DFT results

IMn2P [P3m1, no. 156] | DFT (r2SCAN) | net spin moment: 0.00 μB per atom